Calculations on germanium diffusion by exchange with a vacancy in Al3Ti in I4/mmm, No. 139 (on Al's site, paired with a vacancy of Al) with r2SCAN yield a Bader charge of Ge (at the transition state) of -1.53 e, a magnetic moment of Ge (at the transition state) of 0.0 μB, a relaxation volume (at the transition state) of -2.6 Å³, a shortest Ge-Al distance (at the transition state) of 2.68 Å and a shortest Ge-Ti distance (at the transition state) of 2.80 Å.
With HISS, we obtain for N on O's site in monoclinic HfO2 in P21/c (on the O site with 3 Hf neighbours at a mean 2.08 Å, net spin 1 μB at charge +2 and 0 μB at charge +1, in a metastable form at charge +2) (remark: one charge is never the lowest (negative U); such values missed their lab check) an emission width at 0 K (electron capture at charge +2) of 0.60 eV.
Calculations on a B atom (in BF2; bonded to 2 F, and to Si of the surface) of reacted BF3 (split into BF2 (on Si) and F (on Si)) on clean Si(100)-p(2×2) with buckled dimers (coverage 0.85 per nm²) with r²SCAN+rVV10 (remark: other products may be lower) yield a bond length B-F of 1.32 Å, a bond length B-Si (to the surface) of 2.03 Å and a height above the adsorbate-free surface's top heavy atom of 1.6 Å.
Calculations on the reaction Cu(cod)* → Cu(cyclo[CCH2CH2CHCHCH2CH2CH])* + H* on Al-terminated θ-CuAl2(001) (cod: 1,5-cyclooctadiene) with RPBE//rev-vdW-DF2 (remark: this method puts whole depositions too far uphill; the surface itself rearranges) yield a reaction energy (each species adsorbed separately) of 0.33 eV.
Calculations on gaseous Co(CO)2(NO)(N2) (name: dicarbonyl(dinitrogen)(nitrosyl)cobalt) with ωB97M-V without VV10//ωB97X-D3(BJ) (remark: spin-contaminated) yield a dipole moment of 2.27 D.
Calculations on an H atom (neighbours In at 1.82 Å (which has 6 O), In at 2.22 Å (5 O); nearest O at 2.64 and 2.72 Å) at an O vacancy holding one H (charge +1; as H on metal; the missing O was bonded to 2 In and 1 Ga; nearest metals In at 2.0 Å, In at 2.1 Å, Ga at 2.8 Å, In at 3.1 Å and Ga at 3.2 Å) in amorphous In-Ga oxide (In:Ga = 2:1) with LAK on r²SCAN geometries (remark: such values missed their lab check, which had only other elements; a learned potential made the glass; includes a lasting rearrangement of the glass) yield a quadrupole coupling C_Q of ²H of 0.047 MHz and a field-gradient asymmetry η of 0.40.
With ωB97X-D3(BJ), we obtain for gaseous RhF3⁺ (doublet, cation of: rhodium trifluoride) (remark: a ground state's spin is unsure) a zero-point energy of 0.176 eV.
With PBE0-D3(BJ)//ωB97X-D3(BJ), we obtain for the gas-phase dissociative electron attachment e⁻ + InCl2(NEt2) → InCl2⁻ + NEt2 (remark: not checked against measurements) a thermochemical threshold energy at 0 K of -1.00 eV.
Calculations on the reaction AsH3 → AsH2* + H* (with the H going to the surface's O) on amorphous Al2O3 surface with an OH density of 7.2 nm⁻² (1.11 nm² cell, gas at 10 Pa) with transition-state theory on ωB97M-V//r²SCAN+rVV10 (remark: r2SCAN+rVV10 missed its lab check on sticking probabilities; a lower path may exist; one patch of a glass that a learned potential made; the product can fall back, so it assumes a further step that takes 1 s; the slab has a lower form) yield a log10 of the net rate per site in s⁻¹, ignoring competing reactions (150 °C) of -12.2, a log10 of the net rate per site in s⁻¹, ignoring competing reactions (250 °C) of -11.9, a log10 of the net rate per site in s⁻¹, ignoring competing reactions (350 °C) of -11.8 and a log10 of the net rate per site in s⁻¹, ignoring competing reactions (450 °C) of -11.6.
With scalar-relativistic r²SCAN, we obtain for the magnesium–platinum neutral-atom pair in isolation (lowest electronic state found) a highest occupied orbital energy (0.6 Å apart) of -5.69 eV, a highest occupied orbital energy (0.7 Å apart) of -5.20 eV, a highest occupied orbital energy (0.8 Å apart) of -4.84 eV, a highest occupied orbital energy (0.9 Å apart) of -4.20 eV, a highest occupied orbital energy (1 Å apart) of -3.74 eV and a highest occupied orbital energy (1.1 Å apart) of -3.41 eV.
With LAK on r²SCAN geometries, we obtain for an O atom (bonded to 2 In and 1 Ga at 1.82 to 2.26 Å) in amorphous 2:3:1 indium-gallium-zinc oxide (defect-free, quenched sample 2) (remark: such values missed their lab check; a learned potential made the glass) a quadrupole coupling C_Q of ¹⁷O of -4.02 MHz.
With LC-ωPBE-D3(BJ)/SMD//B3LYP-D4, we obtain for the aqueous cleavage of the Si-N bond of SiF3-NHSiH3 (a cluster model of silicon nitride) by NH2O⁻ (3 further explicit waters, etchant at 1 mol/L, associative path) (remark: this method missed its lab check; in ωB97M-V/SMD it lies below a neighboring minimum, so is no barrier from that side) a Gibbs energy of the fourth transition state relative to the separated reactants (H transfer, 25 °C) of -38.3 kJ/mol and a Gibbs energy of the fifth transition state relative to the separated reactants (H transfer, 25 °C) of -57.2 kJ/mol.
With PBE0-D3(BJ)//ωB97X-D3(BJ), we obtain for the gas-phase dissociative ionization e⁻ + SiCl2(py) → SiCl(py) + Cl⁺ + 2 e⁻ (py: pyridine) (remark: not checked against measurements) a thermochemical threshold energy at 0 K of 16.96 eV.
With HSE06-D3(BJ)//r²SCAN+rVV10, we obtain for the etch step (*O)SiF3 + HF(g) + HF(g) → *OH + HF(g) + SiF4(g) (HF breaking the last Si-O back bond, with a second HF as the proton's relay; once the site has reacted with 2 HF) on α-cristobalite SiO2(101) slab terminated with F at an areal density of 4.9 nm⁻² (1.63 nm² cell) (remark: not checked against measurements; a lower adsorbed state, with the proton already passed, may exist) a co-adsorption energy of both molecules before reaction (negative if bound) of -0.83 eV.
With HSE06 + Boltzmann transport with a constant mean free path, we obtain for Mg4Rh7As6 in Im-3m (r2SCAN structure) (remark: the same calculation in r2SCAN missed its lab check) an apparent carrier density from the size of the mean Hall coefficient at 295 K of 0.737 ×10²² cm⁻³ and a Hall mobility at 295 K per nm of mean free path of 2.82 cm²/(V s).
With BEEF-vdW on rescaled rev-vdW-DF2 geometries, we obtain for the Ag_Cu defect 4.1 Å below the Cu(111) surface (remark: the same calculation in rev-vdW-DF2 missed its lab check on pure metals) a substitution energy (Ag taken from solid Ag, Cu returned to solid Cu) of 0.47 eV.
With PBEsol with a finer k-mesh on r²SCAN+rVV10 geometries, we obtain for an orthorhombic (Pca2_1) Hf0.5Zr0.5O2(111) ferroelectric capacitor with Ru(0001) electrodes at zero bias (6 cation planes thick, ordered alloy, hcp Ru strained to fit the film, abrupt single-domain model, polarization counted from cubic fluorite, polarized from bottom to top, with one O vacancy just above cation plane 4 from the bottom (by its place in the cubic fluorite), on a site that is threefold in the bulk, one per 45 Å², neutral cell) (remark: not checked against measurements; an energy is sensitive to spin) a vacancy formation energy (relative to O2 at 0 K, uncorrected) of 6.05 eV.
With r2SCAN, we obtain for an H atom (neighbours Zn at 1.63 Å (which has 2 O), Zn at 1.65 Å (4 O); nearest O at 2.68 and 2.74 Å) at an O vacancy holding two H (charge 0; as two H on metals; the missing O was bonded to 1 Ga and 2 Zn; nearest metals Zn at 1.5 Å, Zn at 2.7 Å, Zn at 2.8 Å, Zn at 3.5 Å and Ga at 3.5 Å) in InGaZnO4 in the amorphous phase (remark: such values missed their lab check, which had only other elements; a learned potential made the glass; the structure isn't a minimum in HSE06; includes a lasting rearrangement of the glass) a quadrupole coupling C_Q of ²H of 0.102 MHz and a field-gradient asymmetry η of 0.02.
With TASK, we obtain for interstitial H near the interface of nitrided SiO2 on 4H-SiC(11-20) (3.8 Å into the 4H-SiC from interface 2, bonded to 1 C + 1 Si at charge +1, bonded to 3 Si at charge -1) (remark: one site in one model; a metastable level in HSE06; the same calculation in HSE06 missed its lab check) a transition level above valence band of 4H-SiC (+1/0) of 2.28 eV and a transition level above valence band of 4H-SiC (0/-1) of 0.68 eV.
Calculations on the C40 TaSi2(0001)/O/C40 TaSi2(0001) junction with 3.4 O atoms/nm² (listed from the bottom up, close-packed rows parallel) with r2SCAN (remark: this method missed its lab check; an idealized interface; the parted faces rebuild) yield a work of separation (at the weakest cut) of 2.96 J/m².
With r2SCAN, we obtain for F_i in zircon (O4SiZr) (in the lowest form on its migration path) (remark: a rival form or path lies close; not checked against measurements) a lowest principal value of the elastic dipole (positive if it expands the crystal) (charge -1, Fermi level at the valence band top) of 1.6 eV, a middle principal value of the elastic dipole (positive if it expands the crystal) (charge -1, Fermi level at the valence band top) of 6.2 eV and a highest principal value of the elastic dipole (positive if it expands the crystal) (charge -1, Fermi level at the valence band top) of 6.5 eV.
With harmonic transition-state theory on rev-vdW-DF2, we obtain for CH3Cl* → CH3* + Cl* on Co/Si-terminated CoSi2(110) (remark: this method missed its lab check on barriers) a log10 of the forward rate constant in s⁻¹ (200 °C) of 2.2, a log10 of the forward rate constant in s⁻¹ (300 °C) of 4.1, a log10 of the forward rate constant in s⁻¹ (400 °C) of 5.5, a log10 of the backward rate constant in s⁻¹ (300 °C, per site at unit coverages) of -6.1 and a log10 of the reaction probability per collision from the gas (300 °C) of -6.7.
With LAK on r²SCAN geometries, we obtain for an O atom (bonded to 2 In and 1 Ga at 1.89 to 2.10 Å) in amorphous In-Ga-O with In:Ga = 1:1 (defect-free, quenched sample 2) (remark: such values missed their lab check; a learned potential made the glass) a quadrupole coupling C_Q of ¹⁷O of 3.79 MHz.
Calculations on a surface Al atom (bonded to 8 Al, and to O of the adsorbate; 0.3 Å above the adsorbate-free surface's top heavy atom) beside intact adsorbed acetylacetone (enol) on bare Al(111) (coverage 0.91 per nm²) with PBEsol ΔSCF on r²SCAN+rVV10 geometries (remark: its lab check passed, but had no case like this) yield a core-level Al 2p3/2 binding energy (from the Fermi level, calibrated to one measured line) of 72.97 eV and a core-level Al 2p3/2 binding-energy shift (relative to the substrate's own line) of 0.32 eV.
Calculations on gaseous Bi(OH)2⁻ (singlet, anion of: dihydroxobismuth) with ωB97X-D3(BJ) yield a zero-point energy of 0.698 eV, a lowest harmonic wavenumber of 153 cm-1 and a highest harmonic wavenumber of 3896 cm-1.
With r2SCAN, we obtain for substitutional Cl at the O site in a-InGaZnO with In:Ga:Zn = 1:3:6 (at an O site originally bonded to Ga at 1.82 Å, Ga at 1.83 Å, Zn at 1.98 Å) (remark: a learned potential made the glass; not checked against measurements; one site in one model) a reaction energy of filling the O vacancy (negative if favourable) (from ½Cl2, charge 0 when empty and +1 when filled, Fermi level at the conduction band minimum) of -1.11 eV and a reaction energy of filling the O vacancy (negative if favourable) (from ½Cl2, charge +2 when empty and +1 when filled, Fermi level at the conduction band minimum) of -1.92 eV.
Calculations on H_As in AsGa (neutral, H relaxed off the site, like an interstitial beside a vacancy, 1e20 defects/cm³) with HSE06 (partly with r²SCAN force constants) + T-matrix and Boltzmann transport (remark: the same calculation in r2SCAN missed its lab check; from a small supercell, whose images affect the defect strongly; rough, as an atom is too loosely held to be harmonic) yield a mean phonon-defect scattering rate from the force-constant change alone (0.5 THz) of 0.80 ns⁻¹, a mean phonon-defect scattering rate from the force-constant change alone (1 THz) of 140 ns⁻¹, a mean phonon-defect scattering rate from the force-constant change alone (1.5 THz) of 47 ns⁻¹, a mean phonon-defect scattering rate from the force-constant change alone (2 THz) of 85 ns⁻¹, a mean phonon-defect scattering rate from the force-constant change alone (3 THz) of 82 ns⁻¹ and a mean phonon-defect scattering rate from the force-constant change alone (4 THz) of 170 ns⁻¹.
With r²SCAN+rVV10, we obtain for a free-standing (-111) film of 5 cation layers cut from monoclinic (P21/c) ZrO2 (with 1 × (3 O replaced by 2 N) on each face per 44 Å² cell) (remark: not checked against measurements) a mean bond length in cation layer 1 (counted from the surface, mean of both faces) of 2.131 Å, a mean bond length in cation layer 2 (counted from the surface, mean of both faces) of 2.149 Å and a mean bond length in cation layer 3 (counted from the surface, mean of both faces) of 2.141 Å.
With PBE0-D3(BJ)/SMD//B3LYP-D4, we obtain for the hydrolysis of the Si–Cl bond of SiCl3-Cl in water (3 further explicit waters, in pure water, associative path) (remark: this method missed its lab check) a Gibbs energy barrier at 25 °C (largest rise from the reactants or any minimum reached first) of 52.0 kJ/mol and a log10 of the Eyring rate per bond in s⁻¹ (25 °C, in pure water) of 3.7.
Calculations on the gas-phase dissociative electron attachment e⁻ + AlMe2(CH2SiMe3) → AlMe(CH2SiMe3)⁻ + CH3 with PBE0-D3(BJ)//ωB97X-D3(BJ) (remark: not checked against measurements) yield a thermochemical threshold energy at 0 K of 2.48 eV.
With ωB97M-V//ωB97X-D3(BJ), we obtain for the gas-phase dissociative electron attachment e⁻ + AsMe3 → AsMe2 + CH3⁻ (remark: not checked against measurements) a thermochemical threshold energy at 0 K of 2.69 eV.
With r²SCAN+rVV10//rev-vdW-DF2, we obtain for the reaction MoNF2* → MoF2* + N* on Mo/N-terminated β-Mo2N(001) (remark: the same calculation in rev-vdW-DF2 missed its lab check; the saddle has no imaginary mode on a rigid slab; the barrier may be too low, as DFT didn't follow the whole path) an activation barrier from the adsorbed reactant of 1.29 eV.